Simulation summary

Crystal & Space group & System & Method & Remark & Result \\
\hline
reaction RuCp2* → Ru(cyclo[CCHCHCHCH])(Cp)* + H* on Ru(0001) precovered with 3.8 CO per nm² & - & A = 1.59 nm² & harmonic transition-state theory on r²SCAN+rVV10//rev-vdW-DF2 & the same calculation in rev-vdW-DF2 missed its lab check on clean surfaces' barriers; may be too fast, as any rise to the separated fragments isn't counted & log10 k$_{f}$(200 °C) in s⁻¹ 10.4; log10 k$_{f}$(300 °C) in s⁻¹ 10.9; log10 k$_{f}$(400 °C) in s⁻¹ 11.2 \\
gas-phase ion-pair formation e⁻ + MoCp(OH)2 → MoCp(OH)⁺ + OH⁻ + e⁻ & - & - & CCSD(T)//ωB97X-D3(BJ) & not checked against measurements; a ground state's spin is unsure & thermodynamic threshold (T = 0 K) 8.14 eV \\
bixbyite yttria & - & complex formed by nitrogen replacing oxygen and nitrogen replacing oxygen, lowest-energy configuration for each charge state & HSE06 & depends on the cell's size; not checked against measurements & (dE_f/dε_∥)_min over orientations, (001) biaxial strain, tension positive, q = +4, E$_{F}$ = E$_{VBM}$ -210 meV/%; max. slope of formation energy vs. (001) biaxial tensile strain across orientational variants of the defect, q = +4, E$_{F}$ = VBM -111 meV/%; dE_f/dε for uniaxial stress ∥ [110] (ε > 0 in tension, q = +4, E$_{F}$ = E$_{VBM}$, min. over orientations) -119 meV/%; max ∂E$_{form}$/∂ε for [110] uniaxial stress, tension positive, maximum taken over orientations, charge state q = +4, ε$_{F}$ = VBM 4 meV/% \\
F at the Σ11 (113)[1-10] symmetric tilt grain boundary in fcc Al & - & most stable site, one solute atom per 0.93 nm² & r2SCAN & - & distance between the fluorine solute and its closest aluminum neighbor 1.81 angstrom; Bader charge of the fluorine solute -1.03 e; Voronoi volume V$_{V}$ of solute F 16.3 Å3 \\
Mo(CO)6 adsorbed at the a-HfO2 surface with an F density of 6.7 per nm² & - & adsorbed without dissociation, 0.84/nm² & r²SCAN+rVV10 & one small patch, and a learned potential made the glass; the surface is metastable, as it has a lower form & surface preparation energy (distortion to the adsorption geometry) 0.16 eV; E(adsorbate in adsorbed geometry) − E(relaxed free adsorbate) 0.05 eV; adsorbate-slab interaction energy, excluding deformation energies -1.18 eV; nonlocal dispersion contribution to the adsorption energy -0.41 eV \\
hexagonal La$_{2}$O$_{3}$(0001), clean at the outset, after O→Cl exchange of 1.7 O per nm² with 2 Cl per O removed & - & removal of one surface atom as LaCl3(g), cell area 1.20 nm² & r²SCAN+rVV10 & not checked against measurements; an upper bound & energy of removal at the most favourable site found, using surface ligands where any are needed 7.35 eV \\
CH3C adsorbed on Al/Ru-terminated RuAl(110) & - & - & rev-vdW-DF2 & this method missed its lab check & formation energy relative to CH$_{4}$(g) and H$_{2}$(g) 0.97 eV \\
pristine Cu(111) & - & C atom (in C5O5W; bonded to O and W, and to Cu of the surface; one of 2 alike) of the adsorbed product of the step W(CO)6 → W(CO)5* + CO*, coverage = 1.14/nm2 & r²SCAN+rVV10 & the product may have lower forms & d(C–O) 1.15 angstrom; d(C–W) 2.06 angstrom; C–Cu bond length to the surface 2.45 angstrom; height relative to the topmost heavy atom of the surface before adsorption 2.6 angstrom \\
HZO & Pc, monoclinic & sulfur replacing oxygen, polar orthorhombic phase, Hf and Zr in alternate (001) planes, charge -1, spin 1/2, on the O site with 1 Hf and 2 Zr at a mean 2.11 Å, about C1 symmetry, nucleus: Hf with 7 O at 2.06 to 2.24 Å, 3.29 Å from the atom with the most spin & HSE06 & - & spin-up minus spin-down electron count in the atom's Voronoi cell 0.023 electrons; s-orbital spin population in the atom's PAW sphere 0.001 electrons; d contribution to the site's PAW-sphere spin magnetisation 0.022 electrons \\
uncovered (100) face of Si$_{0.5}$Ge$_{0.5}$, reconstructed into asymmetric dimers with primitive (2×2) periodicity & - & C atom (in C8H13Pt; bonded to 3 H and Pt; C-Pt 2.06 Å) of reacted Pt(MeCp)Me3 (split into C8H13Pt (on Ge and Si) and CH3 (on Si)), coverage = 0.82/nm2 & r²SCAN ΔSCF on r²SCAN+rVV10 geometries & its lab check passed, but had no case like this; one random arrangement of the alloy; other products may be lower & binding energy E$_{b}$ of the carbon 1s level with respect to the vacuum level of the surface without adsorbates (calibrated to one measured line) 289.07 eV \\
the reaction SiH2F* → SiH2* + F* on Pt(111) & - & - & rev-vdW-DF2 & not checked against measurements & ΔE$_{r}$ (each adsorbed species calculated separately) 1.37 eV \\
a-InGaZnO (In:Ga:Zn = 2:1:3) & - & In atom (bonded to 6 O at 2.09 to 2.24 Å), defect-free quenched configuration #4 & HSE06 on r²SCAN geometries & such values missed their lab check, which had only other elements; a learned potential made the glass & ¹¹⁵In NQCC (C_Q) -161 MHz \\
F/NH-terminated a-Si$_{3}$N$_{4}$ (4.3 F/nm², 4.3 NH/nm²) & - & etch step (*N)SiF3 + CHF3(g) → *N(CHF2) + SiF4(g) (CHF3 breaking the last Si-N back bond; once the site has reacted with 2 HF), at the silicon atom originally bound to fluorine at 1.57, 1.58 and 1.58 Å and to nitrogen at 1.67 Å, with the 1.67 Å bond being cleaved, 1.16 nm² slab model & r²SCAN+rVV10 & not checked against measurements; one patch of a glass that a learned potential made; one site of one small amorphous model; the surface is metastable, as it has a lower form & E$_{ads}$ of the reactant (negative if bound) -0.43 eV \\
a-InGaZnO (In:Ga:Zn = 1:1:2) & - & O atom (bonded to 3 In; 3.54 Å from the defect) at interstitial H (charge -1; as H on metal; nearest metals Ga at 1.7 Å, In at 1.9 Å, Zn at 2.8 Å, Zn at 2.9 Å and Zn at 3.2 Å) & r2SCAN & such values missed their lab check; a learned potential made the glass; usually not the lowest form at this charge & oxygen-17 quadrupolar coupling C_Q 5.84 MHz; EFG asymmetry parameter η 0.34 \\
WOCl$_{4}$(a) → WCl$_{4}$(a) + O(a) on Si-terminated t-WSi$_{2}$(112) predosed to a coverage of 6.4 Cl atoms/nm² & - & A = 1.24 nm² & optB88-vdW//rev-vdW-DF2 & the same calculation in rev-vdW-DF2 missed its lab check on clean surfaces' barriers; the surface itself rearranges; the layer has a lower arrangement that the search missed; the saddle has no imaginary mode on a rigid slab; the layer rearranges into a higher form than its reference, and a lower one may exist; may include a further rebuilding of the surface; DFT didn't follow the whole path; the saddle is mainly another motion than the bond's breaking & forward activation barrier from the adsorbed reactant 1.56 eV \\
gas-phase addition reaction Ir[MeC(NMe)2](CO) + CH$_{4}$ → IrH[MeC(NMe)2](CH$_{3}$)(CO) & - & Me-amd: N,N'-dimethylacetamidinate & transition-state theory with Eckart tunneling on ωB97M-V//ωB97X-D3(BJ) & this method missed its lab check on rates; in ωB97M-V at 300 °C it's limited by collisions, so only an upper bound; overstated, as the saddle lies below the reactants; may be far slower at low pressure & base-10 logarithm of the high-pressure-limit probability of reaction per collision at 100 °C 0.0; base-10 logarithm of the high-pressure-limit probability of reaction per collision at 200 °C 0.0; base-10 logarithm of the high-pressure-limit probability of reaction per collision at 300 °C 0.0; base-10 logarithm of the high-pressure-limit probability of reaction per collision at 400 °C -0.1 \\
a-InGaO (In:Ga = 1:5) & - & Ga atom (bonded to 5 O; 3.97 Å from the defect) at an O vacancy (charge +2; the missing O was bonded to 1 In and 2 Ga; nearest metals Ga at 2.2 Å, In at 2.3 Å, Ga at 2.7 Å, Ga at 2.9 Å and Ga at 3.3 Å) & r2SCAN & not checked against measurements; a learned potential made the glass; without the cell's charged background, about 0.2 eV higher per unit of positive charge; with the core hole its sign may differ & Ga 1s binding energy shift in the initial-state approximation, relative to the Ga mean in the pristine film 0.11 eV; initial-state Ga 1s core-level binding energy shift relative to the same atom in the defect-free structure 0.14 eV \\
CoAl(001)/PbTiO$_{3}$(001)/CoAl(001) capacitor (P4mm film, Co-terminated electrodes) under short-circuit boundary conditions & - & film 16 cation planes thick, bottom/top terminal layers TiO$_{2}$/PbO, CsCl-type CoAl electrodes adopting the film's in-plane lattice parameter, abrupt, single-domain & r²SCAN+rVV10 & not checked against measurements & principal strain ε$_{min}$ of the electrode constrained to the film lattice (negative if compressive) -2.6 %; electrode ε$_{1}$ (higher principal value, matched to film, tensile +) -2.6 % \\
calcium fluoride & Fm$\bar{3}$m, cubic & sulfur interstitial, in the lowest-energy configuration along its migration path & PBEsol & a rival form or path lies close; not checked against measurements & relaxation volume ΔV$_{rel}$ of the +2 charge state, Fermi energy at the valence band edge 29.4 Å3; relaxation volume (charge state +2, electron reservoir at the CBM) 51.0 Å3 \\
nickel monoaluminide & Pm$\bar{3}$m, cubic & [221] tensile deformation with full transverse and shear relaxation & PBEsol & - & tensile stress (true) at 1% extension 2.49 GPa; tensile stress (true) at 2.5% extension 5.97 GPa; tensile stress (true) at 5% extension 11.1 GPa; tensile stress (true) at 7.5% extension 15.2 GPa \\
amorphous HfO$_{2}$ film on a monolayer of WSe$_{2}$ & - & added F atom (bonded to 1 Hf at 1.91 Å; at the interface) at a Se vacancy with added 2 F (charge -2; 1.2 Å into the monolayer WSe2 from the interface) in a stack & PBEsol ΔSCF on HSE06+D3(BJ) geometries & atoms' shifts narrowly missed their lab check; one small model of the interface & F 1s BE with respect to the VBM of monolayer WSe$_{2}$ (calibrated to one measured peak) 683.30 eV \\
a-InGaO (In:Ga = 3:1) & - & O atom (bonded to 2 In and 1 Ga; to 3 In and 1 Ga without the defect; 3.50 Å from the defect) at interstitial H (charge +1; as a hydroxyl; nearest metals Ga at 2.5 Å, In at 2.5 Å, Ga at 2.7 Å, In at 2.7 Å and Ga at 3.0 Å) & HSE06 on r²SCAN geometries & such values missed their lab check; a learned potential made the glass; includes a lasting rearrangement of the glass & oxygen-17 quadrupolar coupling C_Q 5.00 MHz \\
gaseous Sn(NH2) & - & name: amidotin & binary-encounter-Bethe (BEB) theory on G0W0 levels//ωB97X-D3(BJ) & this method missed its lab check & peak total electron-impact ionisation cross-section 8.00 Å² \\
the fourth transition state in the aqueous oxidation of the Ge-Sn bond of GeF3-SnH3 (a cluster model of GeSn) by HO2⁻ & - & 3 further explicit waters, etchant at 1 mol/L, multistep oxidation; at this point: Sn-O forms, Ge-Sn breaks and Ge-O breaks & B3LYP-D4/C-PCM & - & interatomic distance r(Ge-Sn) for the bond to the departing group 2.820 angstrom; magnitude of the imaginary wavenumber 73 cm-1 \\
hydroxylated (101) surface of α-cristobalite SiO$_{2}$, 4.9 OH nm⁻², all single silanols & - & reaction O-WF5* + AlMe3 → O-WMeF4* + AlMe2F (ligand swap with a co-reactant; following O-H* + WF6 → O-WF5* + HF; the grafted W is bonded to one O of the surface), surface supercell of 1.63 nm² & RPBE//r²SCAN+rVV10 & not checked against measurements & reactant adsorption energy (negative if bound) -0.04 eV; reaction energy after desorption of the gaseous product, relative to the separated reactants -0.22 eV; reaction energy from separated reactants to adsorbed products, before desorption 0.55 eV; product desorption energy -0.77 eV \\
clean rutile SnO$_{2}$(110) & - & ordered monolayer of the phosphonic acid C12H24F3O3P (R-PO(OH)2 → RPO3H* + H*, R = 12,12,12-trifluorododecyl, H* on a surface anion), molecules packed at 3.11 per nm², 2 to a cell & rev-vdW-DF2 & this kind of calculation missed its lab check; sensitive to the slab's thickness; such tilts were far too large; a proton has passed between the heads, so the equation gives their average form & mean chain tilt from the substrate normal 55.5 deg \\
NH$_{3}$-assisted hydrolysis of the B-O bond in BF$_{2}$-OSi(OH)$_{3}$ (a borosilicate glass cluster model) in aqueous solution & - & microsolvated by 3 extra waters, 1 mol/L etchant, associative route & LC-ωPBE-D3(BJ)/SMD//B3LYP-D4 & this method missed its lab check; no saddle was found, so a constrained structure stands in for it; in ωB97M-V/SMD it lies below a neighboring minimum, so is no barrier from that side & Gibbs free energy of the first transition state (B-O bond formation and 2 H transfers) relative to the separated reactants at 25 °C 4.7 kJ mol⁻¹ \\
Ge–Ge oxidation in Ge(OH)F$_{2}$–GeH$_{3}$ (Ge cluster model) by CH3CO3H(aq) & - & reactants plus 3 explicit H2O, etchant conc. 1 M, multistep oxidative route & PBE0-D3(BJ)/SMD//B3LYP-D4 & this method missed its lab check; in ωB97M-V/SMD it lies below a neighboring minimum, so is no barrier from that side & Gibbs free energy of the second transition state (H transfer) relative to the separated reactants at 25 °C 42.9 kJ mol⁻¹ \\
the gas-phase protolysis SnCl2 + CH3CH(CH3)OH → Sn(CH3CH(CH3)O)Cl + HCl & - & - & collision-limit rate theory on PBE0-D3(BJ)//ωB97X-D3(BJ) & the same calculation in ωB97M-V missed its lab check on rates; no saddle was found, and the real rate may be far lower & decadic logarithm of an upper limit on the reaction rate constant in cm³ per molecule per second at 100 °C in the high-pressure limit -18.2; decadic logarithm of an upper limit on the reaction rate constant in cm³ per molecule per second at 200 °C in the high-pressure limit -16.7; decadic logarithm of an upper limit on the reaction rate constant in cm³ per molecule per second at 300 °C in the high-pressure limit -15.7; decadic logarithm of an upper limit on the reaction rate constant in cm³ per molecule per second at 400 °C in the high-pressure limit -15.0 \\
Al(N(CH3)2)2(Me-amd) adsorbed on Al-terminated Ni2Al3(10-11) & - & Me-amd: N,N'-dimethylacetamidinate & r²SCAN+rVV10//rev-vdW-DF2 & the same calculation in rev-vdW-DF2 missed its lab check & E$_{ads}$ (negative if bound) -3.42 eV; formation energy (reference phases: Al(s), CH$_{4}$(g), NH$_{3}$(g), H$_{2}$(g)) 4.34 eV \\
interstitial O near the interface of SiO2 on the polar faces of 4H-SiC & - & 0.3 Å into the 4H-SiC from interface 1, the Si face, (0001), of 4H-SiC against SiO2, bonded to 1 C + 1 Si at charge 0, bonded to 4 Si at charge -2 & TASK & one site in one model; its depth differs with its charge; the same calculation in HSE06 missed its lab check & effective electron correlation energy, U_eff, of the defect in charge state -1 -5.10 eV \\
gallium nitride & - & complex formed by beryllium replacing gallium and a gallium-site vacancy, charge -1, spin 3/2, about C1 symmetry, nucleus: N with 3 Ga at 1.92 to 1.93 Å, 3.62 Å from the atom with the most spin, mean of 2 alike & HSE06 & - & smallest-magnitude principal value of the ¹⁴N hyperfine tensor -0.45 MHz; nitrogen-14 hyperfine interaction tensor eigenvalue with the middle absolute value -0.48 MHz; largest-magnitude principal component of the nitrogen-14 hyperfine interaction 36.9 MHz; core spin-polarisation contribution to the ¹⁴N Fermi contact term -12.7 MHz \\